Task: estimate the DFT (PBE) result for the (100) surface of NiAl5 in Cmmm (3.9 Å film).
Answer: work function 4.31 eV

Task: estimate the DFT (PBE) result for TiSnO4 in P2_1/c, No. 14 (remark: doubtful).
Answer: hole mass (harmonic mean over directions) 0.914 m_e

Task: estimate the DFT (PBEsol) result for Ge substituting for Si (site 5 of 6) in HfTiSi2 in Cm (12.5% Ge).
Answer: density of states within about 0.4 eV of the Fermi level 0.350 states/eV per atom

Task: estimate the DFT (PBE) result for a neutral Cu interstitial in Hg3Zn2SeTe4 in Cm (30-atom cell, from the pure elements) (remark: doubtful: it includes the strain energy of another functional's geometry).
Answer: defect formation energy 1.37 eV

Q: What does DFT (PBEsol) give for Te at the I position (Te_I) in lithium iodide in P6_3mc, No. 186 (1 out of 18)?
A: The net spin moment of the cell is 1 μB and the largest spin moment on one atom is 0.399 μB.

Task: estimate the DFT (PBEsol) result for Ru2NiSi6 in Immm, No. 71 (remark: doubtful: it includes the strain energy of another functional's geometry).
Answer: energy of formation -0.43 eV/atom

Q: What does PET-OMAD-S (machine-learned potential) give for KAlTe2 in I4/mcm, No. 140?
A: The volume is 31.1 Å³/atom.

Task: estimate the r2SCAN meta-GGA result for the (10-10) face of Au2CuSn3 in P-3m1, No. 164 (thickness t = 7.4 Å).
Answer: work function 4.31 eV

Task: estimate the DFT (PBEsol) result for Ta2VC3 in Immm, No. 71.
Answer: lattice constant a 3.079 Å, lattice constant b 4.362 Å, lattice constant c 9.212 Å, density 12.05 g/cm³, mean distance to the nearest neighbour 2.154 Å and shortest distance between two atoms 2.142 Å

Task: estimate the DFT (PBEsol) result for the (0001) face of ilmenite-type magnesium metagermanate (thickness t = 18.3 Å).
Answer: mean distance to the nearest neighbour 1.907 Å, distance between the film's outermost nuclei 16.61 Å and shortest distance between two atoms 1.857 Å

Q: What does DFT (PBEsol) give for a neutral C vacancy in GeSiCSn in P63mc (32-atom cell, from the pure elements)?
A: The defect formation energy is -0.29 eV.

Q: What does DFT (PBE) give for HfNb3C4 in R-3m, No. 166?
A: The density of states within about 0.4 eV of the Fermi level is 0.335 states/eV per atom.

Q: What does rVV10 give for SnGeSe2 in Pmc2_1, No. 26?
A: The bulk modulus is 29 GPa.

Q: What does DFT (PBE) give for Ta2Ga3Ag3 in P-4m2, No. 115?
A: The density of states within about 0.4 eV of the Fermi level is 0.726 states/eV per atom.

Task: estimate the DFT (PBEsol) result for a neutral H interstitial in alpha-PbO2-type GeO2 in Pbcn (24-atom cell, Ge-rich).
Answer: defect formation energy 1.25 eV

Q: What does DFT (PBE) give for the (100) surface of Pt2GeSi in Pmn21 (3.7 Å film)?
A: The work function is 4.83 eV.

Q: What does DFT (PBEsol) give for vanadium at the W position in WMoO6 in P4mm, No. 99 (1 out of 4)?
A: The lattice constant a is 5.267 Å, the lattice constant c is 3.996 Å, the mean distance from the doped site to its 5 nearest neighbours is 1.819 Å and the change in volume per atom is -0.581 %.

Task: estimate the PBE+D3(BJ) result for Bi at the Te position (Bi_Te) (site 3 of 4) in Mo4SSe3Te4 in P3m1, No. 156 (1 out of 12).
Answer: lattice constant a 3.362 Å, lattice constant c 26.32 Å, mean distance from the doped site to its 3 nearest neighbours 2.889 Å and change in volume per atom -0.246 %

Q: What does DFT (PBE) give for RbNaH2O2 in Pm, No. 6?
A: The lattice constant a is 4.296 Å, the lattice constant b is 4.130 Å and the lattice constant c is 6.149 Å.

Task: estimate the DFT (PBEsol) result for a freestanding sheet of MgZnSn6O8 (remark: doubtful).
Answer: ionization energy 5.42 eV

Task: estimate the DFT (PBE) result for a neutral Pt-site vacancy (V_Pt) in L12 Pd3Pt in Pm-3m, No. 221 (supercell size: 32 atoms).
Answer: mean outward shift of the defect site's first shell of neighbours -0.038 Å and largest shift of a host atom 0.038 Å

Task: estimate the DFT-LDA result for the (101) face of CsMn2P2 in I4/mmm, No. 139 (thickness t = 10.9 Å) (remark: doubtful: it includes the strain energy of another functional's geometry).
Answer: surface energy 1.22 J/m2

Q: What does DFT-LDA give for Mn substituting for Ti in TiBr3 in R-3 (25% Mn)?
A: The net spin moment of the cell is 7 μB and the largest spin moment on one atom is 4.127 μB.

Q: What does DFT (PBEsol) give for the (11-20) face of nickel trialuminide in R-3m, No. 166 (thickness t = 4.2 Å)?
A: The mean distance to the nearest neighbour is 2.502 Å, the distance between the film's outermost nuclei is 2.902 Å and the shortest distance between two atoms is 2.369 Å.